First-principles data

- NaCl-type neodymium mononitride, hole carriers: hybrid DFT (HSE06) Seebeck coefficient at 300 K (doping 1e+18 per cm³) 519 μV/K, Seebeck coefficient at 300 K (doping 1e+19 per cm³) 324 μV/K, Seebeck coefficient at 300 K (doping 1e+20 per cm³) 153 μV/K, Seebeck coefficient at 300 K (doping 1e+21 per cm³) 73 μV/K
- NbF4 [I4/mmm]: r2SCAN+rVV10 mean on site force constant (Nb) 512 N/m, mean on site force constant (F) 146 N/m
- WCoP2 [P63/mmc]: DFT (r2SCAN) mean on site force constant (W) 321 N/m, mean on site force constant (Co) 167 N/m, mean on site force constant (P) 229 N/m
- La2AgP2O [C2/m]: HSE06 + SOC undoped conductivity over relaxation time (third, 300 K) 1.1e-05 ×10¹⁸ per Ω m s, undoped conductivity over relaxation time (third, 600 K) 0.0063 ×10¹⁸ per Ω m s, undoped conductivity over relaxation time (third, 900 K) 0.060 ×10¹⁸ per Ω m s
- caesium zirconium phosphate (CsZr2(PO4)3) [R-3c]: DFT (r2SCAN) vibrational free energy (50 K) 87 meV/atom, vibrational free energy (100 K) 85 meV/atom, vibrational free energy (200 K) 76 meV/atom, vibrational free energy (298 K) 60 meV/atom, vibrational free energy (600 K) -21 meV/atom, vibrational free energy (1000 K) -181 meV/atom
- KPrTe2 [R-3m]: r2SCAN + SOC undoped conductivity over relaxation time (a, 600 K) 3.8e-05 ×10¹⁸ per Ω m s, undoped conductivity over relaxation time (a, 900 K) 0.0043 ×10¹⁸ per Ω m s, undoped conductivity over relaxation time (c, 600 K) 1.3e-05 ×10¹⁸ per Ω m s, undoped conductivity over relaxation time (c, 900 K) 0.0015 ×10¹⁸ per Ω m s
- RbVF4·2H2O [C2/c]: r2SCAN+U rms displacement at 298 K (O, a) 0.139 Å, rms displacement at 298 K (O, b) 0.173 Å, rms displacement at 298 K (O, c) 0.139 Å, rms displacement at 298 K (H, a) 0.167 Å, rms displacement at 298 K (H, b) 0.200 Å, rms displacement at 298 K (H, c) 0.173 Å
- lutetium dititanate (Lu2Ti2O7) [C2/m]: DFT (r2SCAN) hole Frohlich coupling 3.09, hole polaron binding 242 meV, hole polaron mass 3.3 m_e, mean longitudinal polar phonon 75 meV